Computed values

formula, space group, system, method, result
Mo3Pt2NiSi3, P3m1, -, r2SCAN, crystallographic density D_x 9.353 g/cm^3; average nearest-neighbour interatomic distance 2.447 Å; lattice constant a 3.957 Å; unit-cell parameter c 10.75 Å; average Pt-site bond length (8 nearest neighbors) 2.590 Å
NaTlRuF6, F-43m, -, r2SCAN, V/N 16 Å³ per atom
ZrVS2Se2, P-6m2, keeping the MoVS2Se2 lattice, HSEsol, calculated electronic band gap 0.0 eV
BaSrScSbO6, R3, keeping the BaSrScBiO6 lattice, r2SCAN, calculated direct band gap 3.823 eV
MgHf2O5, Cmcm, -, MS2, energy at which optical absorption first reaches 10 per micrometre 5.738 eV; reflectance at 589 nm 10.77 %; n(589 nm) 1.977; extinction coefficient k at 589 nm 0.000; n(193 nm) 2.787; extinction coefficient k at 193 nm 0.693
LiScBi2O6, R3, -, r2SCAN, electron effective mass m* 0.52 m_e
Nb4InGaC2, P-6m2, "-2.4% biaxial strain in the (0001) plane, other dimensions held", TM, DOS within ~0.2 eV of E_F 0.422 states/eV per atom
SrScS2, P4/mmm, -, HSE06, calculated electronic band gap 0.0 eV
Zr4HfCrN6, C2/m, -, r2SCAN, lattice constant a 12.42 Å; unit-cell edge length b 3.237 Å; unit-cell parameter c 8.130 Å; crystallographic density D_x 7.277 g/cm^3; average nearest-neighbour interatomic distance 2.073 Å; β angle of the conventional unit cell 108.4 degrees
Pb3CdTe4, P-43m, keeping the Pb3ZnTe4 lattice, r2SCAN, calculated direct band gap 0.975 eV
TaTi3C2Ge2, Pmm2, -, LAK, reflectance at 589 nm 46.82 %; n(589 nm) 3.495; extinction coefficient k at 589 nm 2.467; n(193 nm) 1.627; extinction coefficient k at 193 nm 2.412
Ba2ZrTiO6, P4/mmm, -, HSE06, calculated direct band gap 3.403 eV